{"compound": "rhombohedral TiTaC2", "space_group": "R-3m", "method": "PBEsol", "lattice constant a [Å]": 3.098, "lattice constant c [Å]": 15.13, "density [g/cm³]": 10.02, "mean distance to the nearest neighbour [Å]": 2.182, "shortest distance between two atoms [Å]": 2.175}
{"compound": "orthorhombic Mg2HgZnO4", "space_group": "Amm2", "method": "MACE-MPA-0 (machine-learned potential)", "volume [Å³ per atom]": 14.3}
{"compound": "trigonal Ta2NbC3", "space_group": "P-3m1", "system": "neutral Vac_Ta, 24-atom cell", "method": "PBEsol", "mean outward shift of the defect site's first shell of neighbours [Å]": 0.038, "largest shift of a host atom [Å]": 0.111}
{"compound": "cubic Be4CuZn", "space_group": "F-43m", "system": "neutral Cu_Zn, 48-atom cell", "method": "PBE", "remark": "doubtful", "density of states within about 0.4 eV of the Fermi level [states/eV per atom]": 0.151}